| crystal | space group | case | method | remark | result |
|---|---|---|---|---|---|
| TiAl$_{3}$ | I4/mmm | interstitial Br, Br_Al plus the kicked-out Al atom, p_HBr = p_H$_{2}$ = 1 bar, competing compounds not considered | DFT-r2SCAN | not checked against measurements | common logarithm of the equilibrium Br-to-host atom ratio in solid solution at 100 °C -75.1; common logarithm of the equilibrium Br-to-host atom ratio in solid solution at 400 °C -43.6; common logarithm of the equilibrium Br-to-host atom ratio in solid solution at 800 °C -29.0 |
| Ag diffusion along the Σ5 (001) twist grain boundary in fcc Cu | - | - | RPBE | the same calculation in r2SCAN missed its lab check | energy difference between substitutional Ag and the most stable state of Ag there 0.00 eV; excess energy of the Ag_Cu–V_Cu defect complex over the most favorable Ag state there 0.39 eV; energy penalty for Ag as an interstitial or interstitialcy relative to its most stable state there 0.56 eV |